First-principles data

an N vacancy near the interface of SiO2 on Si3N4 (model 2), 6.3 Å into the amorphous Si3N4 from interface 2, at a site bonded to 3 Si by HISS (remark: one site in one model; a metastable level in HSE06; the same calculation in HSE06 missed its lab check) → transition level above valence band of amorphous Si3N4 (+2/0) 1.72 eV
N vacancy near the Si₃N₄/polar-Al₀.₂₅Ga₀.₇₅N interfaces, 1.4 Å into the Al₀.₂₅Ga₀.₇₅N from interface 1, the metal face, (0001), of Al₀.₂₅Ga₀.₇₅N against Si₃N₄, site bonded to 4 Ga by hybrid DFT (HSE06) (remark: one site in one model; this method missed its lab check) → transition level above valence band of amorphous Si3N4 (+1/0) 2.51 eV, transition level below conduction band of amorphous Si3N4 (+1/0) 1.93 eV, transition level above valence band of Al0.25Ga0.75N (0/-1) 3.48 eV, transition level below conduction band of Al0.25Ga0.75N (0/-1) 0.24 eV, transition level above valence band of amorphous Si3N4 (0/-1) 2.73 eV, transition level below conduction band of amorphous Si3N4 (0/-1) 1.72 eV
a-Al₂O₃/a-Si₃N₄ interface with a nearby nitrogen vacancy, 4.1 Å from interface 2 in a-Si₃N₄, coordinated by 2 Si by hybrid DFT (HSE06) (remark: one site in one model; a metastable level; the glass itself may hold the carrier; its rebonding leaves an atom further out short of a bond; not converged with the cell's size; this method missed its lab check) → transition level above valence band of amorphous Si3N4 (+3/+2) 0.59 eV, transition level below conduction band of amorphous Si3N4 (+3/+2) 3.85 eV, transition level above valence band of amorphous Al2O3 (+3/+2) 2.71 eV, transition level below conduction band of amorphous Al2O3 (+3/+2) 2.72 eV